First-principles data

r2SCANh run on monoclinic Y2ZnCu2Se5 in Cm (remark: doubtful: it relaxed to a cell whose proportions differ from the given one's by over 8%) finished: calculated band-gap energy = 1.78 eV
r²SCAN run on AgCu2InSe4 in I-42m, on the lattice of AgCd2InSe4 finished: calculated band-gap energy = 0.00 eV